First-principles data

With r2SCAN, we obtain for ZrCuSiAs-type AsLaMnO a magnetization M of 0.00 Bohr magnetons per atom.
With an independent-particle absorption spectrum (r2SCAN+rVV10, shifted to G0W0's gap), we obtain for AsInSeZn (No. 160) a photon energy at which the absorption coefficient reaches 1 μm⁻¹ of 1.21 eV, a Δn(ω→0) in the IPA of 0.051, a polarization-dependent absorption edge shift of 0.39 eV, a long-wavelength refractive index (IPA) of 2.87, a high-frequency dielectric constant ε∞ in the independent-particle approximation of 8.21 and a theoretical optical absorption edge minus bandgap of 0.05 eV.
Calculations on AsMgPSn (No. 24) with strained cells' stresses (r2SCAN) yield a longitudinal elastic constant supplied to AMSET of 95 GPa.
Calculations on Th3Hg2C (Pmmn) with r2SCAN yield a volume of 25.2 Å³ per atom.
With r2SCAN+U, we obtain for nickel metasilicate (No. 15) a mass per unit volume of 4.17 g/cm³ and an E_compound − E_competing phases of 22 meV/atom.
With r2SCAN, we obtain for ZrCuSiAs-type LaZnAsO (P4/nmm) (temperature: 300) a maximum directional lattice thermal conductivity at room temperature from the Boltzmann transport equation with r2SCAN of 7.61 W m-1 K-1, an isotopically pure average lattice thermal conductivity at room temperature (r2SCAN, BTE) of 6.17 W m-1 K-1, a 4ph share of heat-carrying phonon scattering at room temperature in r2SCAN of 7.3 %, a κ-weighted median phonon MFP (r2SCAN, BTE, 300 K) of 21.2 nm, a lattice thermal conductivity along the a axis at room temperature from the Boltzmann transport equation with r2SCAN of 7.61 W m-1 K-1 and a component of the lattice thermal conductivity tensor along b at room temperature (DFT-r2SCAN, BTE) of 7.61 W m-1 K-1.
With ensemble Monte Carlo (on r2SCAN's valleys corrected by HSE06, with an input set by hand), we obtain for chalcopyrite copper gallium ditelluride (bands: hse06, direction: fastest, kelvin: 300, field: 20, length: 50, height: 0.45, screening: 0.0275) (remark: with an input chosen by hand) a peak drift velocity vp of electrons of 1.42 10⁷ cm/s, a field strength at which the electron drift velocity rises to 90% of its maximum of 8.4 kV/cm, a field strength at which the electron drift velocity vd peaks of 11 kV/cm, an electron drift velocity reduction from E_peak to 2E_peak of 30 %, an electron vd (20 kV/cm) of 1.071 10⁷ cm/s and an average electron energy at 20 kV/cm of 0.370 eV.
Calculations on CdSe₄Zn₃ (No. 121) with r2SCAN yield a magnetization M of 0.00 Bohr magnetons per atom.
Calculations on Cu3Au-type Pt₃V with r2SCAN yield an elastic shear modulus of 116 GPa and a Young's modulus of 302 GPa.
With phonons at Γ and the response to a field (r2SCAN), we obtain for AlCu₂InS₃Se (No. 1) a static dielectric constant used in AMSET of 9.7 and an effective PO phonon energy ħω_PO of 35 meV.
Calculations on BaHfN₂ (No. 129) with r2SCAN yield a compression modulus of 112 GPa.
With r2SCAN, we obtain for chalcopyrite magnesium germanium diarsenide a mass per unit volume of 4.16 g/cm³, an E_compound − E_competing phases of 8 meV/atom and an atomization energy per atom of 3.19 eV/atom.
Calculations on scandium carbodiimide (No. 167) with r2SCAN+rVV10 yield a volume of 13.3 Å³ per atom.
Calculations on CaCu₂Si (No. 62) with r2SCAN yield a magnetization M of 0.00 Bohr magnetons per atom.
With Meep, on r2SCAN, we obtain for GeNbSc (No. 129) a wire-grid polarizer extinction ratio at 365 nm of 31.0 dB and a WGP transmittance at 365 nm of 67 %.
Calculations on O₄SiV (No. 141) with r2SCAN yield a mass per unit volume of 4.15 g/cm³, an E_compound − E_competing phases of 246 meV/atom and an atomization energy per atom of 6.03 eV/atom.